DFT results

According to r2SCAN meta-GGA, ordered Sm2Cd0.5Zn0.5PdO6 (space group P-1) has a formation energy per atom of -2.4 eV per atom.